1. SrScBi2 (R-3m): r2SCAN+rVV10 zz component of the Sr electric-field-gradient tensor in its principal axis system -0.45 ×10²¹ V/m², EFG asymmetry parameter η at the Sr site 0.00, absolute value of the nuclear quadrupole coupling constant of strontium 3.35 MHz, highest zero-field quadrupole resonance frequency of the Sr nuclei 0.559 MHz, zz component of the Sc electric-field-gradient tensor in its principal axis system 0.20 ×10²¹ V/m², EFG asymmetry parameter η at the Sc site 0.00
2. C12H16Cl4CuN2 (C2/c): r2SCAN+rVV10 zz component of the N electric-field-gradient tensor in its principal axis system 1.90 ×10²¹ V/m², EFG asymmetry parameter η at the N site 0.88, absolute value of the nuclear quadrupole coupling constant of nitrogen 0.939 MHz, highest zero-field quadrupole resonance frequency of the N nuclei 0.912 MHz, zz component of the Cu electric-field-gradient tensor in its principal axis system -15.0 ×10²¹ V/m², EFG asymmetry parameter η at the Cu site 0.18
3. CuPtTi2 (I4/mmm): DFT-r2SCAN zz component of the Ti electric-field-gradient tensor in its principal axis system 0.70 ×10²¹ V/m², EFG asymmetry parameter η at the Ti site 0.00, absolute value of the nuclear quadrupole coupling constant of titanium 4.21 MHz, highest zero-field quadrupole resonance frequency of the Ti nuclei 0.901 MHz, zz component of the Cu electric-field-gradient tensor in its principal axis system -1.09 ×10²¹ V/m², EFG asymmetry parameter η at the Cu site 0.00
4. BaLi2GeSe3S (Cm): r2SCAN+rVV10 zz component of the S electric-field-gradient tensor in its principal axis system 14.2 ×10²¹ V/m², EFG asymmetry parameter η at the S site 0.04, absolute value of the nuclear quadrupole coupling constant of sulfur 23.8 MHz, highest zero-field quadrupole resonance frequency of the S nuclei 11.9 MHz
5. AlVRh2 (I4/mmm): DFT-r2SCAN zz component of the Rh electric-field-gradient tensor in its principal axis system 3.92 ×10²¹ V/m², EFG asymmetry parameter η at the Rh site 0.00, zz component of the V electric-field-gradient tensor in its principal axis system 5.13 ×10²¹ V/m², EFG asymmetry parameter η at the V site 0.00, absolute value of the nuclear quadrupole coupling constant of vanadium 6.45 MHz, highest zero-field quadrupole resonance frequency of the V nuclei 1.38 MHz
6. SrPt2SnBi (P21/m): r2SCAN+rVV10 zz component of the Sr electric-field-gradient tensor in its principal axis system 3.28 ×10²¹ V/m², EFG asymmetry parameter η at the Sr site 0.69, absolute value of the nuclear quadrupole coupling constant of strontium 24.2 MHz, highest zero-field quadrupole resonance frequency of the Sr nuclei 3.88 MHz, zz component of the Sn electric-field-gradient tensor in its principal axis system -7.43 ×10²¹ V/m², EFG asymmetry parameter η at the Sn site 0.44
7. In3Zr4Sc2C3 (C2/c): DFT-r2SCAN zz component of the Sc electric-field-gradient tensor in its principal axis system 1.73 ×10²¹ V/m², EFG asymmetry parameter η at the Sc site 0.24, absolute value of the nuclear quadrupole coupling constant of scandium 9.22 MHz, highest zero-field quadrupole resonance frequency of the Sc nuclei 1.96 MHz
8. MgNi2Al3 (P4/mmm): DFT-r2SCAN zz component of the Mg electric-field-gradient tensor in its principal axis system -0.07 ×10²¹ V/m², EFG asymmetry parameter η at the Mg site 0.00, absolute value of the nuclear quadrupole coupling constant of magnesium 0.334 MHz, highest zero-field quadrupole resonance frequency of the Mg nuclei 0.100 MHz, zz component of the Ni electric-field-gradient tensor in its principal axis system 0.04 ×10²¹ V/m²
9. CaGa4S7 (Pmn21): DFT-r2SCAN zz component of the Ca electric-field-gradient tensor in its principal axis system -1.95 ×10²¹ V/m², EFG asymmetry parameter η at the Ca site 0.66, absolute value of the nuclear quadrupole coupling constant of calcium 1.93 MHz, highest zero-field quadrupole resonance frequency of the Ca nuclei 0.394 MHz
10. Ti2Nb2Ni2C (I-4m2): DFT-r2SCAN zz component of the C electric-field-gradient tensor in its principal axis system -0.25 ×10²¹ V/m², EFG asymmetry parameter η at the C site 0.58
11. Ca2IrGa6 (C2/m): DFT-r2SCAN zz component of the Ca electric-field-gradient tensor in its principal axis system 0.98 ×10²¹ V/m², EFG asymmetry parameter η at the Ca site 0.57, absolute value of the nuclear quadrupole coupling constant of calcium 0.970 MHz, highest zero-field quadrupole resonance frequency of the Ca nuclei 0.201 MHz
12. SnRh2Sb (P21/m): DFT-r2SCAN zz component of the Sn electric-field-gradient tensor in its principal axis system 7.55 ×10²¹ V/m², EFG asymmetry parameter η at the Sn site 0.92, zz component of the Sb electric-field-gradient tensor in its principal axis system 12.3 ×10²¹ V/m², EFG asymmetry parameter η at the Sb site 0.85, absolute value of the nuclear quadrupole coupling constant of antimony 161 MHz, highest zero-field quadrupole resonance frequency of the Sb nuclei 43.7 MHz